Crystal  System  Method  Remark  Log10 of the prefactor of the reaction from the adsorbed state in s⁻¹ (250 °C)  Log10 of the rate constant of the reaction from the adsorbed state in s⁻¹ (250 °C)
bare Ru(0001)  reaction [C4H4S]* + Ru(tmm)(CO)3 → [C4H4S]Ru(tmm)(CO)2* + CO (Ru(tmm)(CO)3 = tricarbonyl(trimethylenemethane)ruthenium) at a full inhibitor layer of thiophene (bound by thiophene → C4H4S*; 2.5 per nm²), 1.57 nm² cell, gas at 10 Pa  transition-state theory on r²SCAN+rVV10  not checked against measurements; an unconfirmed saddle; with estimated vibrations  12.5  7.3
amorphous HfO₂ slab (OH density 6.7 nm⁻²) after MoOCl₄ → MoOCl₃(ads) + Cl(ads)  reaction MoOCl3* + H2 → MoHCl3(OH)* (with further changes of bonds), supercell area 1.19 nm², p_gas = 10 Pa  transition-state theory on r²SCAN+rVV10  not checked against measurements; one patch of a glass that a learned potential made; other bonds change too; the precursor's own reaction is doubtful; the reference surface relaxed to a lower form; with estimated vibrations  8.7  -7.9